At the DFT-LDA level, Fe$_{2}$RuZn [Fm-3m] shows a total magnetic moment per atom of 1.36 Bohr magnetons per atom.

According to optB88-vdW, cubic LaTiO3 [Pm-3m] has an average DOS within approximately ±0.2 eV of the Fermi level of 0.433 states/eV per atom.

At the DFT (PBE) level, TiV2NbSi8 [Pmm2] (-2% biaxial strain in the (001) plane) shows an average DOS within approximately ±0.4 eV of the Fermi level of 0.500 states/eV per atom, a strain energy per atom of 11.64 meV per atom and a mean in-plane stress σ$_{∥}$ (positive = tensile) of -7.034 GPa.

At the DFT (PBEsol) level, LiPtSi [F-43m] (+2% biaxial strain in the (001) plane) shows a lowest zone-center optical phonon frequency (negative if imaginary) of 253.8 1/cm.

At the GW (G0W0@LDA) level, tetragonal perovskite PTO (-0.75% uniaxial strain along [110]) shows a calculated direct band gap of 4.324 eV.

According to PBE+D3(BJ), ordered WReS$_{2}$Te$_{0.5}$Se$_{1.5}$ [Pm] has an a of 5.614 Å, a unit-cell edge length b of 3.217 Å, a lattice constant c of 12.60 Å, a density of 8.999 g/cm3, a nearest-neighbor distance averaged over all atoms of 2.448 Å and a cell angle beta (conventional cell) of 90.32 degrees.

According to HSE06 hybrid DFT, BrNi$_{2}$Sb [P-4m2] has a calculated energy gap of 0.99 eV.

According to DFT (PBE), Br$_{3}$CsI$_{3}$RbZr [C2] has a hole effective mass (harmonic mean over directions) of 0.971 mₑ.